First-principles data

Calculations on S adsorbed on clean Ge(100)-p(2×2) with tilted dimers, 12.5 atoms/nm² (1.28 nm^2 surface supercell) with rev-vdW-DF2//r²SCAN+rVV10 (remark: a rebuilt layer, which a real surface needn't reach; r2SCAN+rVV10 missed its lab check on level shifts) yield a change in the vacuum level from the unmodified surface, with potentials aligned deep in the slab of 1.11 eV. With HSE06//r²SCAN+rVV10, we obtain for HCl-loaded (2.0 per nm²) GaN(10-10) with one OH bound to each top Ga and one H bound to each top N (0.99 nm^2 surface supercell) a change in the vacuum level from the unmodified surface, with potentials aligned deep in the slab of 0.40 eV. With HSE06//r²SCAN+rVV10, we obtain for AlN(0001) with every outermost Al singly capped (OH:H$_2$O = 3:1), after adsorptive uptake of 4.0 HCl nm⁻² (1.00 nm^2 surface supercell) (remark: a rebuilt layer, which a real surface needn't reach; the polar slab has an unscreened field; the starting surface has a lower form) a change in the vacuum level from the unmodified surface, with potentials aligned deep in the slab of 1.01 eV. With HSE06//r²SCAN+rVV10, we obtain for initially bare InP(110), after adsorbing 10.9 Cl per nm² (1.47 nm² cell) (remark: a rebuilt layer, which a real surface needn't reach; r2SCAN+rVV10 missed its lab check on level shifts) a change in the vacuum level from the unmodified surface, with potentials aligned deep in the slab of 1.34 eV. With r²SCAN+rVV10, we obtain for fluorinated anatase TiO$_2$(001) with 4.7 terminal F per nm², after adsorption of 3.1 HF per nm² (1.28 nm^2 surface supercell) (remark: a rebuilt layer, which a real surface needn't reach) a change in the vacuum level from the unmodified surface, with potentials aligned deep in the slab of -0.62 eV. With rev-vdW-DF2//r²SCAN+rVV10, we obtain for rearranged NH$_2$/NH-terminated amorphous Si$_3$N$_4$ after adsorption of 0.9 HCl/nm² (1.16 nm^2 surface supercell) (remark: a rebuilt layer, which a real surface needn't reach; one patch of a glass that a learned potential made; the starting surface has a lower form) a change in the vacuum level from the unmodified surface, with potentials aligned deep in the slab of -0.10 eV. With RPBE//r²SCAN+rVV10, we obtain for I-covered Si(111) at 11.7 I atoms/nm², starting from the clean (2×2) reconstruction with adatoms and rest atoms (1.53 nm^2 surface supercell) (remark: a rebuilt layer, which a real surface needn't reach; r2SCAN+rVV10 missed its lab check on level shifts) a change in the vacuum level from the unmodified surface, with potentials aligned deep in the slab of 0.86 eV. Calculations on H-saturated 4H-SiC(000-1) (one H on each topmost C) after 6.1 H/nm² of adsorption (0.98 nm^2 surface supercell) with HSE06//r²SCAN+rVV10 (remark: a rebuilt layer, which a real surface needn't reach; on the hexagonally stacked one of this polytype's two terraces; r2SCAN+rVV10 missed its lab check on level shifts) yield a change in the vacuum level from the unmodified surface, with potentials aligned deep in the slab of 0.41 eV. With RPBE//r²SCAN+rVV10, we obtain for m-WO$_3$(001), initially bare, θ(HF) = 5.5 nm⁻² (1.08 nm^2 surface supercell) a change in the vacuum level from the unmodified surface, with potentials aligned deep in the slab of -0.01 eV. With r²SCAN+rVV10, we obtain for tetragonal SrTiO$_3$(001) with TiO$_2$ termination, initially bare, after uptake of 2.5 HF/nm² (1.21 nm^2 surface supercell) (remark: a rebuilt layer, which a real surface needn't reach) a change in the vacuum level from the unmodified surface, with potentials aligned deep in the slab of 0.61 eV. Calculations on reconstructed α-cristobalite SiO$_2$(101) bearing NH$_2$, after adsorption of 0.6 HCl/nm² (1.63 nm^2 surface supercell) with r²SCAN+rVV10 (remark: the surface is metastable, as it has a lower form) yield a change in the vacuum level from the unmodified surface, with potentials aligned deep in the slab of 1.00 eV. With rev-vdW-DF2//r²SCAN+rVV10, we obtain for initially bare Si$_{0.5}$Ge$_{0.5}$(100)-p(2×2) with buckled dimers after adsorption of 6.5 O per nm² (1.23 nm^2 surface supercell) (remark: a rebuilt layer, which a real surface needn't reach; one random arrangement of the alloy; r2SCAN+rVV10 missed its lab check on level shifts) a change in the vacuum level from the unmodified surface, with potentials aligned deep in the slab of -0.41 eV. With rev-vdW-DF2//r²SCAN+rVV10, we obtain for diamond(111), with one H on each top C atom, after replacing 13.7 H per nm² by Cl (0.88 nm^2 surface supercell) (remark: r2SCAN+rVV10 missed its lab check on level shifts; this coverage is unstable against its neighbours, or a lower structure was missed) a change in the vacuum level from the unmodified surface, with potentials aligned deep in the slab of 3.16 eV. With RPBE//r²SCAN+rVV10, we obtain for initially clean GaAs(110) after adsorption of 4.4 H atoms per nm² (1.35 nm^2 surface supercell) (remark: r2SCAN+rVV10 missed its lab check on level shifts) a change in the vacuum level from the unmodified surface, with potentials aligned deep in the slab of -0.09 eV. Calculations on initially bare rutile SnO2(110), after replacing 3.1 O per nm² by 2 F each (1.29 nm² cell) with HSE06//r²SCAN+rVV10 (remark: sensitive to the slab's thickness) yield a change in the vacuum level from the unmodified surface, with potentials aligned deep in the slab of 1.15 eV. Calculations on an originally bare rutile-type GeO$_2$(110) slab with 1.9 O nm⁻² removed and 2 Br added in place of each (1.07 nm^2 surface supercell) with HSE06//r²SCAN+rVV10 (remark: sensitive to the slab's thickness) yield a change in the vacuum level from the unmodified surface, with potentials aligned deep in the slab of -0.19 eV.